Computed values

We ran r2SCAN+rVV10 on the band of the bend of CH bonded to two C and Zr (the 5th highest in wavenumber of 6 such; 2 modes per cell) at the reacting site after the step O-SiMe3* + ZrCp(NMe2)3 → O-Zr(C5H5)(NMe2)2* + SiMe3(NMe2) (earlier: SiMe3(NMe2) binds at O-H and loses NMe2 as HNMe2) on (101)-oriented alpha-cristobalite SiO2 with 4.9 Q3 Si-OH surface sites per nm² (1.6 nm² supercell) (remark: not checked against measurements; the product may have lower forms) and found that its out-of-plane IR intensity per cell is 0.7 km/mol.

When the band of the W-F stretch of F bonded to W (the higher in wavenumber of 2 such; one mode per cell) at the reacting site after the step O-H* + O-WF5* → (O)2WF4* + HF (earlier: WF6 binds at O-H and loses F as HF) on amorphous InGaZnO4 slab bearing 6.9 OH per square nanometer of surface (1.2 nm² supercell) is calculated with rev-vdW-DF2 (remark: not checked against measurements; one small patch, and a learned potential made the glass; the product may have lower forms), the out-of-plane IR intensity per cell is 110 km/mol.

We ran r2SCAN+rVV10 on the band of the Mo-N stretch of N bonded to two C and Mo (mixed with the skeletal bend at Mo bonded to three N and Si; symmetric N-C stretch of CH3 bonded to N; one mode per cell) at the reacting site after the step Si-H* + Mo(NtBu)2(NMe2)2 → Si-Mo(NtBu)2(NMe2)* + HNMe2 on 2×1-reconstructed (100) face of silicon with one hydrogen atom chemisorbed on every dimer atom (1.2 nm² supercell) (remark: not checked against measurements; the product may have lower forms) and found that its out-of-plane IR intensity per cell is 0.2 km/mol.

When the band of the antisymmetric N-H stretch of hydrogen-bonded NH2 bonded to Si (one mode per cell) at the reacting site after the step N-H* + RuCp2 → N-Ru(C5H5)* + CpH on β-Si3N4(0001) covered with NH2 (6.0 nm⁻²) and NH (6.0 nm⁻²) (1.5 nm² supercell) is calculated with PBEsol (remark: not checked against measurements; the product may have lower forms; rough, from few k-points), the integrated IR absorption intensity per cell, summed over both in-plane polarisations is 390 km/mol.